Simulation summary

A Zn atom (bonded to 4 O; 3.72 Å from the defect) at an O vacancy holding one H (charge -1; as H on metal; the missing O was bonded to 2 Ga and 2 Zn; nearest metals Ga at 1.1 Å, Ga at 1.7 Å, Zn at 2.5 Å, Ga at 3.2 Å and Zn at 3.4 Å) in amorphous Ga-Zn oxide (Ga:Zn = 2:1) was studied in r²SCAN (remark: such values missed their lab check; a learned potential made the glass; metals trap two of the electrons, and in HSE06 such forms are almost never as stable as charge +1; includes a lasting rearrangement of the glass), where its ⁶⁷Zn quadrupole coupling C_Q (eQV_zz/h) equals -24.1 MHz and its quadrupolar asymmetry equals 0.63.
The reaction C4H12NSi* + H2O → C4H13NOSi + H* at a full inhibitor layer of bis(dimethylamino)dimethylsilane (bound by SiMe2(NMe2)2 + H* → SiC4H12N* + C2H7N; 1.7 per nm²) on amorphous HfO2 with 6.7 OH/nm² (10 Pa gas pressure, 1.19 nm² cell) was studied in transition-state theory on r²SCAN+rVV10 (remark: this method missed its lab check on layers' densities and losses; one patch of a glass that a learned potential made; the saddle covers only part of the step; with estimated vibrations), where its log10 of the site-normalised net rate (s⁻¹) at 150 °C, parallel reactions not considered equals -9.7, its log10 of the site-normalised net rate (s⁻¹) at 250 °C, parallel reactions not considered equals -7.7, its log10 of the site-normalised net rate (s⁻¹) at 350 °C, parallel reactions not considered equals -6.3 and its log10 of the site-normalised net rate (s⁻¹) at 450 °C, parallel reactions not considered equals -5.3.
the polar Pca2₁ phase of ZrO2 with 6.25 cat.% Y and compensating vacancies on 1.56% of O sites ((001) film, equibiaxial strain +2%, one SQS realization, cell contents Zr30Y2O63) was studied in r²SCAN+rVV10 (remark: not checked against measurements), where its theoretical VBM–CBM gap (counting any defect levels) equals 3.72 eV.
O-site Cl (ClO) in beta-gallium oxide (3-fold O site (2 Ga_oct neighbors), q = +1, no phonon-carrier scattering, n_def = 1e20 cm⁻³, isotropic average) was studied in HSE06 (partly with r²SCAN force constants) + T-matrix and Boltzmann transport (remark: the same calculation in r2SCAN missed its lab check on dopants that give free carriers; the defect's scattering is probably a little low; probably a little high, from the phonon mesh), where its suppression of the phonon thermal conductivity at room temperature equals 9.4 % and its extra thermal resistivity at room temperature equals 6.4 m K/kW.
Within r²SCAN, an O atom (bonded to 3 In and 1 Zn; 3.54 Å from the defect) at interstitial H (charge +1; as a hydroxyl; nearest metals In at 2.6 Å, In at 2.6 Å, Ga at 2.7 Å, In at 3.1 Å and Zn at 3.2 Å) in amorphous InGaZnO_x (In/Ga/Zn molar ratio 10/1/1) (remark: not checked against measurements; a learned potential made the glass; without the cell's charged background, about 0.2 eV higher per unit of positive charge; with the core hole its sign may differ) is found to have an O 1s BE shift (initial state only) vs. mean O BE of the defect-free film of 0.10 eV and an initial-state oxygen 1s core-electron binding energy minus that of the same atom without the defect of -0.04 eV.
Within PBEsol, the [001]-oriented step edge on the (110) face of cubic ruthenium aluminide [Pm-3m, no. 221] ((430) vicinal model, 14.7 Å terrace width, non-reconstructed one-layer step, energetically preferred edge termination in PBEsol halfway between the chemical potential limits, 8-coordinate Al as its lowest-coordinated atom, aluminum surplus of 0.5 atoms per edge repeat referenced to crystal and terraces) (remark: the same calculation in r2SCAN+rVV10 missed its lab check; the unreconstructed terrace may be unstable against steps) is found to have a step energy per repeat unit at the midpoint of the pure-element chemical potential limits of -321 meV, a ledge energy per unit length at the centre of the chemical potential window set by the pure elements of -107.7 meV/Å, a step energy per repeat unit under Ru-rich conditions (Δμ_Ru = 0 relative to elemental Ru) of -14 meV and a step energy per repeat unit under Al-rich conditions (Δμ_Al = 0 relative to elemental Al) of -628 meV.
Within r²SCAN+rVV10, initially clean TiN(100) after adsorption of 1.4 Cl atoms per nm² (surface area of 0.71 nm² per cell) (remark: from a provisional projection) is found to have an ICOHP(Cl-Ti), mean for added Cl bonded to 1 Ti of -3.92 eV and a mean ICOBI per Cl–Ti bond, added Cl with 1 Ti neighbors of 0.70.
gaseous PtI2 (name: platinum diiodide) was studied in r²SCAN-D4//ωB97X-D3(BJ) (remark: the singlet is spin-contaminated, so the true gap is probably about twice this), where its singlet–triplet splitting ΔE_ST (singlet minus triplet, no ZPE) equals 0.19 eV.
the aqueous conversion of [Ca(SO4)(H2O)5] (distorted pentagonal bipyramidal, singlet, ligand bound by 2 sulfuryl O) to [Ca(SO4)(H2O)7] (square antiprismatic, singlet, ligand bound by 1 sulfuryl O) (balanced by liquid water; ligand, in any protonation state: sulfate) was studied in LC-ωPBE-D3(BJ)/SMD//B3LYP-D4 with no outer waters (remark: not checked against measurements), where its standard Gibbs energy change at 25 °C equals 20.5 kJ/mol.
Within harmonic transition-state theory on rev-vdW-DF2, the reaction RuCp(CO)* → Ru(Cp)* + CO* on Ru(10-15) (remark: this method missed its lab check on barriers) is found to have a base-10 logarithm of the forward reaction rate constant in s⁻¹ at 200 °C of 10.2, a base-10 logarithm of the forward reaction rate constant in s⁻¹ at 300 °C of 10.8, a base-10 logarithm of the forward reaction rate constant in s⁻¹ at 400 °C of 11.1 and a log10 k_b (s⁻¹ per site, unit coverages) at 300 °C of 9.5.
epitaxial Ru strained to the in-plane lattice of Pd(110) (3-monolayer film) was studied in r²SCAN+rVV10 (remark: the program warned about an electronic state; the slab's magnetism may be an artefact), where its electronic work function (EWF) equals 4.45 eV, its minimum interatomic distance between the first monolayer and substrate Pd equals 2.73 Å, its QTAIM (Bader) charge per atom of the first layer equals 0.17 e, its unsigned Hirshfeld spin moment per atom in the outermost layer equals 0.59 μB and its top-layer d-band center, ε_d − E_F equals -1.51 eV.
GaAs (F-43m) with Ge replacing 1.56% of the Ga atoms (3.4×10²⁰ cm⁻³) (periodic neutral impurities, r2SCAN lattice of the undoped host) was studied in r²SCAN (remark: the same calculation in HSE06 missed its lab check), where its SOC-induced change in the optical effective mass (undoped host, rigid-band approximation, same electron concentration) equals 1 %.
An O atom (bonded to 2 Ga and 1 Zn; 2.82 Å from the defect) (the higher in coupling of 2 such) at an O vacancy (charge 0; the missing O was bonded to 1 In, 1 Ga and 1 Zn; nearest metals Ga at 1.5 Å, In at 1.9 Å, Zn at 2.2 Å, Ga at 3.3 Å and Ga at 3.4 Å) in a-InGaZnO4 (low density, 4.75 g/cc) was studied in LAK on r²SCAN geometries (remark: such values missed their lab check; a learned potential made the glass), where its ¹⁷O quadrupole coupling C_Q (eQV_zz/h) equals 4.84 MHz.
the breakup of free SO(OH)2⁺ into the OH⁺ fragment ion and its neutral partner SO(OH) (parent molecule: sulfurous acid) was studied in ωB97M-V//ωB97X-D3(BJ) (remark: not checked against measurements), where its dissociation energy at 0 K equals 5.79 eV.
Within HSE06 on r²SCAN+rVV10 geometries, lanthanum–aluminum co-doped tetragonal HfO2 (P42/nmc), on 6.25% and 6.25% of cation sites respectively, with 3.12% of O sites vacant as compensation (0 GPa, Hf28La2Al2O62 quasirandom supercell, single configuration) (remark: not checked against measurements; the tetragonal cell is distorted, and is tetragonal only on average) is found to have a theoretical VBM–CBM gap (counting any defect levels) of 5.66 eV.
Within PBE0-D3(BJ)/SMD//B3LYP-D4, the aqueous cleavage of the Si-O bond of Si(OH)2F-OSi(OH)3 (a cluster model of SiO2) by water (helped by acetic acid) (1 M etchant, 3 more waters treated explicitly, associative channel) (remark: this method missed its lab check; the change with temperature is unreliable) is found to have a per-bond log10 TST rate (rate in s⁻¹) for 1 M etchant at T = 80 °C of 3.6.
Within HSE06 + Boltzmann transport with a constant mean free path, fluorite-type Ga2Au (r2SCAN-optimized geometry) (remark: not checked against measurements) is found to have a three-axis average of the transverse orbital MR at a field-mean free path product of 100 T nm of 0.96 %, a three-axis average of the transverse orbital MR at a field-mean free path product of 1000 T nm of 25 %, an orbital Δρ/ρ (B ∥ I, three-axis average, Bℓ = 100 T nm) of 0.67 % and an orbital Δρ/ρ (B ∥ I, three-axis average, Bℓ = 1000 T nm) of 18 %.
a pair of neutral Na and In atoms in vacuum (pair energy minus the sum of the isolated-atom energies, lowest state found) was studied in scalar-relativistic Hartree-Fock (remark: not checked against measurements), where its potential energy of interaction with the atoms 1.1 Å apart equals 63.19 eV, its potential energy of interaction with the atoms 1.2 Å apart equals 41.01 eV, its potential energy of interaction with the atoms 1.3 Å apart equals 27.27 eV, its potential energy of interaction with the atoms 1.4 Å apart equals 18.64 eV, its potential energy of interaction with the atoms 1.5 Å apart equals 13.09 eV and its potential energy of interaction with the atoms 1.6 Å apart equals 9.410 eV.
Within LAK on r²SCAN geometries, an O atom (neighbours Ga at 1.83 Å (which has 4 O), Zn at 1.89 Å (4 O), Zn at 1.91 Å (4 O); 2.87 Å from the defect) at an O vacancy (charge +1; the missing O was bonded to 2 Ga and 2 Zn; nearest metals Zn at 1.4 Å, Ga at 1.8 Å, Zn at 2.3 Å, Ga at 2.3 Å and Ga at 3.4 Å) in amorphous InGaZnO_x (In/Ga/Zn molar ratio 1/3/2) (remark: a learned potential made the glass; this form is never the stable one in HSE06) is found to have a s-projected atomic spin population (PAW sphere) of 0.004 electrons and a p-electron spin moment of the atom within its PAW sphere of 0.061 electrons.
Si-site Au (AuSi) in β-silicon nitride (minimum-energy configuration at every charge state) was studied in DD-r²SCAN (remark: the supercell may bias an open shell's anisotropy; not checked against measurements), where its slope of defect formation energy vs. (001) biaxial tensile strain, charge state -2, Fermi level at VBM equals -349 meV/%, its strain derivative of the defect formation energy for uniaxial stress along [100] (tensile strain positive), charge state -2, E_F at the VBM, minimum over defect orientations equals -195 meV/% and its maximum strain derivative of the defect formation energy over orientations, uniaxial tension along [100], charge state -2, Fermi level at the VBM equals 5 meV/%.
a pair of neutral Cr and I atoms in vacuum (pair energy minus the sum of the isolated-atom energies, lowest state found) was studied in scalar-relativistic PBE0 (remark: not checked against measurements), where its potential energy of interaction with the atoms 0.7 Å apart equals 642.8 eV, its potential energy of interaction with the atoms 0.8 Å apart equals 404.1 eV, its potential energy of interaction with the atoms 0.9 Å apart equals 264.2 eV, its potential energy of interaction with the atoms 1 Å apart equals 174.1 eV, its potential energy of interaction with the atoms 1.1 Å apart equals 114.3 eV and its potential energy of interaction with the atoms 1.2 Å apart equals 75.53 eV.
Within RPBE, a 5-atom Co cluster on Rh(111) (unreacted with the surface) (remark: the same calculation in r2SCAN+rVV10 missed its lab check) is found to have an energy of the heaped or upright form less the flat-lying form of 0.64 eV.
tetragonal (P42/nmc) Hf0.5Zr0.5O2 with Be on 3.12% of the cation sites and compensating vacancies on 1.56% of the O sites (clamped to the polar phase's (111) plane at 0% biaxial strain, in its own lowest orientation, one quasi-random Zr16Hf15BeO63 cell) was studied in LDA (remark: the same calculation in r2SCAN+rVV10 missed its lab check), where its mean static dielectric constant at fixed strain equals 40.2, its clamped static out-of-plane κ for a fourfold axis about 55° to the film normal equals 36.2, its lowest principal static κ at fixed strain equals 20.9, its intermediate principal static dielectric constant at constant strain equals 43.0 and its maximum principal static dielectric constant, strain-clamped equals 56.6.
The reaction CH2CH(CH3)2* → H* + CH2C(CH3)2(g) (β-hydride elimination; the group's β H atom goes to the Si atom that bore the alkyl) at the two atoms of one dimer (Si-CH2CH(CH3)2 and Si-H) on otherwise H-covered Si(001)-2×1 (2.36 nm² cell) was studied in r²SCAN+rVV10 (remark: not checked against measurements), where its activation energy equals 2.89 eV and its reverse activation energy relative to the adsorbed products equals 1.60 eV.